α-Al2O3 [R-3c], Sc on Al's site, charge +1, spin 1/2, about C1 symmetry, nucleus: Al with 6 O at 1.82 to 2.01 Å, 2.01 Å from the atom with the most spin / PBEsol on HSE06 geometries / ²⁷Al quadrupolar coupling constant 3.56 MHz / local spin population from Voronoi analysis -0.003 electrons
wurtzite AlN [P63mc], B on Al's site next to Li on Al's site, charge 0, spin 1, about C1 symmetry, nucleus: Al with 4 N at 1.87 to 1.91 Å, 4.73 Å from the atom with the most spin / PBEsol on HSE06 geometries / ²⁷Al quadrupolar coupling constant 4.74 MHz / local spin population from Voronoi analysis 0.000 electrons